formula, space group, system, functional, remark, result
CuAl, C2/m, "Ni on Cu's site, the 2a Cu site, cell with β = 125°", RPBE, not checked against measurements, "formation energy above that of the most favorable Ni site, at the Cu-rich extreme where the formation energy of a native defect falls to zero 0.13 eV; formation energy above that of the most favorable Ni site, at the Al-rich extreme where the formation energy of a native defect falls to zero 0.13 eV; ΔEf relative to the most stable Ni site (midpoint chemical potentials) 0.13 eV"
CoSi2, Fm-3m, Ni on the Co site (Ni_Co), r2SCAN, not checked against measurements, "formation energy above that of the most favorable Ni site, at the Co-rich extreme where the formation energy of a native defect falls to zero 0.00 eV; formation energy above that of the most favorable Ni site, at the Si-rich extreme where the formation energy of a native defect falls to zero 0.00 eV; ΔEf relative to the most stable Ni site (midpoint chemical potentials) 0.00 eV"
ZrSi2, Cmcm, "Ni on Si's site, the 4c Si site whose nearest neighbor is Si at 2.60 Å", RPBE, not checked against measurements, "formation energy above that of the most favorable Ni site, at the Zr-rich extreme where the formation energy of a native defect falls to zero 0.00 eV; formation energy above that of the most favorable Ni site, at the Si-rich extreme where the formation energy of a native defect falls to zero 1.18 eV; ΔEf relative to the most stable Ni site (midpoint chemical potentials) 0.00 eV"
CoSi, P213, Ni on the Co site (Ni_Co), r2SCAN, not checked against measurements, "formation energy above that of the most favorable Ni site, at the Co-rich extreme where the formation energy of a native defect falls to zero 0.16 eV; formation energy above that of the most favorable Ni site, at the Si-rich extreme where the formation energy of a native defect falls to zero 0.00 eV; ΔEf relative to the most stable Ni site (midpoint chemical potentials) 0.00 eV"
Ru2Al3, I4/mmm, "Ni on the Al site (Ni_Al), Al 4e site", RPBE, not checked against measurements; it's magnetic in only some functionals, "formation energy above that of the most favorable Ni site, at the Ru-rich extreme where the formation energy of a native defect falls to zero 0.00 eV; formation energy above that of the most favorable Ni site, at the Al-rich extreme where the formation energy of a native defect falls to zero 2.61 eV; ΔEf relative to the most stable Ni site (midpoint chemical potentials) 0.87 eV"
MoSi2, I4/mmm, Ni on Si's site, RPBE, not checked against measurements; it's magnetic in only some functionals, "formation energy above that of the most favorable Ni site, at the Mo-rich extreme where the formation energy of a native defect falls to zero 0.00 eV; formation energy above that of the most favorable Ni site, at the Si-rich extreme where the formation energy of a native defect falls to zero 4.06 eV; ΔEf relative to the most stable Ni site (midpoint chemical potentials) 0.04 eV"